First-principles data

| formula | space group | case | functional | remark | result |
|---|---|---|---|---|---|
| Sc substituting for Al at the asymmetric 35.4° grain boundary (1 -4 1)/(-11 -4 5) (Σ27) in L12 Al3Sc | - | 1.88 antisite defects per nm², lowest-energy structure found | r2SCAN + Landauer transport | this method missed its lab check on pure metals' clean boundaries; includes any change in the boundary's own structure | change in specific resistance relative to the clean grain boundary 0.101 fΩ m² |
| (101) surface of α-cristobalite SiO2 with 4.9 Q³ silanols per nm² | - | reaction O-AlMe2* + OH → O-AlMe(OH)* + Me (ligand's substitution by a radical; following O-H* + AlMe3 → O-AlMe2* + CH4; the grafted Al is bonded to one O and one OH of the surface), calculated in a cell of 1.63 square nanometers | r2SCAN+rVV10 | not checked against measurements; an electron probably moves on adsorption; the surface has already gained unpaired spins | adsorption energy prior to reaction (negative values indicate binding) -2.29 eV |
| single gas-phase pair of neutral Pd and Pt atoms | - | lowest state found, positive when the dipole vector (− to +) points toward Pt | scalar-relativistic r2SCAN | - | μ(R = 1.5 Å) 0.05 D; μ(R = 1.6 Å) -0.32 D; μ(R = 1.8 Å) -1.23 D; μ(R = 2 Å) -1.70 D; μ(R = 2.2 Å) -1.83 D |
| gas-phase reaction HfCp2Cl2 + HOSiH2OSiH2OH → Hf(OSiH2OSiH2OH)CpCl2 + CpH | - | second reactant: a molecular model of a pair of neighbouring silanols; surface modeled: silica | transition-state theory with Eckart tunneling on PW6B95-D3(BJ)//ωB97X-D3(BJ) | not checked against measurements; a proton relay through the neighboring OH wasn't searched, and can be far lower | base-10 logarithm of the limiting high-pressure rate constant k_∞ in cm³ molecule⁻¹ s⁻¹ at 100 °C -22.9; base-10 logarithm of the limiting high-pressure rate constant k_∞ in cm³ molecule⁻¹ s⁻¹ at 200 °C -21.7; base-10 logarithm of the limiting high-pressure rate constant k_∞ in cm³ molecule⁻¹ s⁻¹ at 300 °C -20.9; base-10 logarithm of the limiting high-pressure rate constant k_∞ in cm³ molecule⁻¹ s⁻¹ at 400 °C -20.3 |
| NiAl | Pm-3m | surface step with line direction [1-10] on the (110) plane, vicinal (3 3 -1), terrace width = 8.6 Å, step height = 1 layer, unreconstructed, minimum-energy edge termination (PBEsol, midpoint μ), CN_min = 7 (Al), Al excess vs bulk + terraces = 0.5 atoms/period | RPBE on rescaled PBEsol geometries | such dipoles came out smaller than the few measured ones | step-induced dipole moment μ per edge repeat (μ > 0 lowers the work function) 0.177 D |
| aqueous SiF3-SnH3 + HF reaction (Si–Sn cleavage, SiGeSn cluster model) | - | plus 3 explicit H2O, etchant conc. 1 M, proceeding associatively | ωB97M-V/SMD//B3LYP-D4 | this method missed its lab check; no saddle was found, so a constrained structure stands in for it | Gibbs free energy change from the separate reactants to transition state 3 (forming the Si–O bond and transferring H) at 25 °C 50.3 kJ mol⁻¹ |
| amorphous InGaZnO4 of low density (5.53 g/cm³) | - | O atom (bonded to 2 In and 1 Zn; 2.02 Å from the defect) at an O vacancy (charge 0; the missing O was bonded to 3 In and 1 Zn; nearest metals In at 1.7 Å, Zn at 2.0 Å, In at 2.5 Å, In at 2.9 Å and In at 2.9 Å) | HSE06 on r2SCAN geometries | such values missed their lab check; a learned potential made the glass | ¹⁷O QCC (C_Q) 4.80 MHz |
| a-Si3N4 with 4.3 NH2/nm² and 4.3 NH/nm² | - | reaction RuO4 → RuO4* (in which the surface's Si-N bond parts) at a full inhibitor layer of hexafluoroacetylacetone (enol) (bound by Hhfac + NH2* → C5HO2F6* + NH3; 1.7 per nm²), cell footprint 1.16 nm² | HSE06-D3(BJ)//r2SCAN+rVV10 | not checked against measurements; a structure isn't fully relaxed; from a constrained structure, not a true saddle; its edge-sharing tetrahedra may be unusually reactive; one patch of a glass that a learned potential made; the slab has a lower form | TS energy relative to separated reactants 1.99 eV; activation energy from the adsorbed state 2.35 eV; ΔE_TS = E_TS(with inhibitor) − E_TS(without inhibitor), best site on each surface 1.43 eV |
| dissociation of adsorbed SiF2N(CH3)2 into SiFN(CH3)2* and F* on Si-terminated Mo3Si(110) | - | - | harmonic transition-state theory on r2SCAN+rVV10//rev-vdW-DF2 | the same calculation in rev-vdW-DF2 missed its lab check on barriers | log10(k_1/s⁻¹), forward step, T = 200 °C 3.9; log10(k_1/s⁻¹), forward step, T = 300 °C 5.5; log10(k_1/s⁻¹), forward step, T = 400 °C 6.5; log10 k_b (s⁻¹ per site, unit coverages) at 300 °C 9.7 |
| Mo(110) (clean surface) | - | reaction Hf(MeCp)2Me(OMe) → Hf(MeCp)2Me* + OMe* (Hf(MeCp)2Me(OMe) = methoxo(methyl)bis(methylcyclopentadienyl)hafnium), supercell area 1.12 nm², p_gas = 10 Pa | transition-state theory on optB88-vdW//r2SCAN+rVV10 | r2SCAN+rVV10 missed its lab check on sticking probabilities; a higher saddle may lie on the way; crowded by its periodic images; the adsorbed molecule has a nearly broken bond | k_B T² d ln k/dT for the reaction from the adsorbed state at 250 °C 0.67 eV; base-10 logarithm of the unimolecular rate constant from the adsorbed state in s⁻¹ at 250 °C 6.0; log10 of the gross forward rate per site in s⁻¹ at 250 °C, not corrected for the reverse reaction 4.1 |
| amorphous oxide of In and Ga in the atomic ratio 1:1 | - | Ga atom (neighbours O at 1.82, 1.84, 1.90 and 1.91 Å; nearest metal In at 3.17 Å; 2.36 Å from the defect) at interstitial H (charge +1; as a hydroxyl; nearest metals Ga at 2.4 Å, In at 2.7 Å, Ga at 3.0 Å, Ga at 3.0 Å and In at 3.1 Å) | HSE06 on r2SCAN geometries | such values missed their lab check; a learned potential made the glass | ⁷¹Ga C_Q -25.1 MHz; η (EFG) 0.17 |
| ZrO2, tetragonal, S.G. P42/nmc | - | ε_xx = ε_yy = +2% referred to the polar phase's (011) plane, this phase's own lowest-energy orientation | r2SCAN+rVV10 | - | mean Born dynamical charge of Zr 5.38 e; mean Born dynamical charge of O -2.69 e |
| SiIOC(CH3)(CHC(CH3)(O))* → acac* + SiI* on the Si-terminated IrSi(011) surface (b < a < c) | - | acac: acetylacetonate | rev-vdW-DF2 | a much lower path may exist | d_TS(O-Si), breaking bond 2.24 Å; ν‡ (magnitude of the imaginary frequency, fixed slab) 68 cm^-1; total net Bader charge of the adsorbed species in the TS geometry -0.21 e; ZPVE correction to the forward barrier height -0.06 eV |
| bulk solid MgF2 | P42/mnm | etch reaction MgF2(s) + HBr(g) → MgFBr(g) + HF(g) | ωB97M-V//r2SCAN+rVV10 | only r2SCAN+rVV10 has a lab check's verdict | overall reaction energy per atom removed 3.87 eV |
| a shorted capacitor of polar (Pca21) Hf0.5Zr0.5O2 (001) between W(110) electrodes | - | 8 cation planes thick, ordered alloy, bcc W strained to fit the film, abrupt single-domain model, polarization counted from cubic fluorite, with 1/2 O removed and 1/2 N added for each outermost cation at its top interface | r2SCAN+rVV10 | not checked against measurements; such voltages were far off in lab checks, mostly with the wrong sign | built-in voltage (Φ_Bn,top − Φ_Bn,bottom)/q at D = 0 -0.26 V |
| third intermediate in the aqueous cleavage of the Si-N bond of SiH2(NH2)-NHSiH3 (a cluster model of hydrogen-rich nitride or polysilazane) by HF2⁻ | - | 3 further explicit waters, etchant at 1 mol/L, associative path; at this point: adduct | ωB97M-V/SMD//B3LYP-D4 | - | Wiberg bond index of the Si–N bond to the leaving group 0.40; IAO atomic charge at the Si centre 1.40 e; net atomic charge of the leaving N from IAO population analysis -0.96 e |